{"formula": "BaAuZn3", "sg": "I4mm", "xc": "r²SCAN", "nearest neighbours (Zn–Zn) [Å]": 2.59, "nearest neighbours (Au–Zn) [Å]": 2.67, "nearest neighbours (Ba–Au) [Å]": 3.46}
{"formula": "SrVH2O", "sg": "I4/mcm", "xc": "r²SCAN", "nearest neighbours (V–H) [Å]": 1.84, "nearest neighbours (V–O) [Å]": 2.09, "nearest neighbours (Sr–O) [Å]": 2.60}
{"formula": "C9H16N2O3", "sg": "P-1", "xc": "r2SCAN+rVV10", "nearest neighbours (H–O) [Å]": 0.98, "nearest neighbours (C–H) [Å]": 1.09, "nearest neighbours (C–O) [Å]": 1.23, "nearest neighbours (C–N) [Å]": 1.34}
{"formula": "C12H9Cl3N2Sn", "sg": "P-1", "xc": "r2SCAN+rVV10", "nearest neighbours (H–C) [Å]": 1.08, "nearest neighbours (N–N) [Å]": 1.26, "nearest neighbours (C–C) [Å]": 1.38, "nearest neighbours (Sn–C) [Å]": 2.11, "nearest neighbours (Sn–Cl) [Å]": 2.35}
{"formula": "Cs3SmEr2Se6", "sg": "C2/m", "xc": "r2SCAN+rVV10", "nearest neighbours (Er–Se) [Å]": 2.86, "nearest neighbours (Sm–Se) [Å]": 2.93, "nearest neighbours (Cs–Se) [Å]": 3.53}
{"formula": "Sc2HfGaC", "sg": "P4/mmm", "xc": "r²SCAN", "nearest neighbours (Sc–C) [Å]": 2.22, "nearest neighbours (Hf–C) [Å]": 2.23, "nearest neighbours (Hf–Ga) [Å]": 3.14}
{"formula": "Ba2MgAg4In3", "sg": "P-4m2", "xc": "r²SCAN", "nearest neighbours (Ag–In) [Å]": 2.81, "nearest neighbours (Mg–Ag) [Å]": 2.83, "nearest neighbours (Ba–Ag) [Å]": 3.67}
{"formula": "EuMoO4Cl", "sg": "P-1", "xc": "r²SCAN", "nearest neighbours (Mo–O) [Å]": 1.75, "nearest neighbours (Eu–O) [Å]": 2.34, "nearest neighbours (Eu–Cl) [Å]": 2.79}